{"formula": "Cs₄MnSe₄ (cesium manganese selenide)", "sg": "Ccce, no. 68", "xc": "r2SCAN+rVV10", "magnetic moment [μB/atom]": 0.33}
{"formula": "CeCrTiO₆ (cerium chromium titanium oxide)", "sg": "P4₂nm, no. 102", "xc": "r2SCAN+U", "magnetic moment [μB/atom]": 0.22}
{"formula": "Ra₂SrPuO₆ (radium strontium plutonium oxide)", "sg": "P2₁/c, no. 14", "xc": "r2SCAN+U", "magnetic moment [μB/atom]": 0.00}
{"formula": "Ta₆Fe₇ mu phase", "xc": "r2SCAN meta-GGA", "magnetic moment [μB/atom]": 0.00}
{"formula": "NiTi₃Te₆ (nickel titanium telluride)", "sg": "R-3, no. 148", "xc": "r2SCAN meta-GGA", "magnetic moment [μB/atom]": 0.01}
{"formula": "Co3PtAl4", "sg": "P4/mmm", "xc": "r2SCAN meta-GGA", "magnetic moment [μB/atom]": 0.02}
{"formula": "Na₂Ag(CO₃)₂", "sg": "P2₁/c, no. 14", "xc": "r2SCAN meta-GGA", "magnetic moment [μB/atom]": 0.00}
{"formula": "Na₃AmSb₂ (sodium americium antimonide)", "sg": "P-3m1, no. 164", "xc": "r2SCAN+rVV10", "magnetic moment [μB/atom]": 0.00}
{"formula": "Na6PdF8", "sg": "Fm-3m", "xc": "r2SCAN meta-GGA", "magnetic moment [μB/atom]": 0.00}
{"formula": "Fe₄ZnGe (iron zinc germanide)", "sg": "C2/m, no. 12", "xc": "r2SCAN meta-GGA", "magnetic moment [μB/atom]": 1.68}
{"formula": "ScZr3N", "sg": "P21/c", "xc": "r2SCAN meta-GGA", "magnetic moment [μB/atom]": 0.15}
{"formula": "NiRhBO5", "sg": "P-1", "xc": "r2SCAN+U", "magnetic moment [μB/atom]": 0.13}
{"formula": "BaAc₂Mn₂O₇ (barium actinium manganese oxide)", "sg": "I4/mmm, no. 139", "xc": "r2SCAN+U", "magnetic moment [μB/atom]": 0.67}
{"formula": "YbMn₆Ge₆ (ytterbium manganese germanide)", "sg": "Amm2, no. 38", "xc": "r2SCAN meta-GGA", "magnetic moment [μB/atom]": 0.00}
{"formula": "SrFeNpO₅ (strontium iron neptunium oxide)", "sg": "C2/c, no. 15", "xc": "r2SCAN+U", "magnetic moment [μB/atom]": 0.62}
{"formula": "Be₄MnSe₅ (beryllium manganese selenide)", "sg": "I-4, no. 82", "xc": "r2SCAN meta-GGA", "magnetic moment [μB/atom]": 0.00}
{"formula": "K₅EuMo₄O₁₆ (potassium europium molybdenum oxide)", "sg": "P2/m, no. 10", "xc": "r2SCAN meta-GGA", "magnetic moment [μB/atom]": 0.23}
{"formula": "TlPb₂MnCl₈ (thallium lead manganese chloride)", "sg": "P2/m, no. 10", "xc": "r2SCAN+U+rVV10", "magnetic moment [μB/atom]": 0.00}
{"formula": "monoclinic Li₂Co(SO₄)₂", "xc": "r2SCAN+U", "magnetic moment [μB/atom]": 0.00}
{"formula": "PdClF₂", "sg": "P1, no. 1", "xc": "r2SCAN meta-GGA", "magnetic moment [μB/atom]": 0.00}
{"formula": "Sc2Co2In", "sg": "Immm", "xc": "r2SCAN meta-GGA", "magnetic moment [μB/atom]": 0.00}
{"formula": "CeNiSi2", "sg": "Cmcm", "xc": "r2SCAN meta-GGA", "magnetic moment [μB/atom]": 0.00}
{"formula": "K₂U₂HfSe₆ (potassium uranium hafnium selenide)", "sg": "C2/m, no. 12", "xc": "r2SCAN+rVV10", "magnetic moment [μB/atom]": 0.55}
{"formula": "Mn3O5", "sg": "P-1", "xc": "r2SCAN+U", "magnetic moment [μB/atom]": 1.38}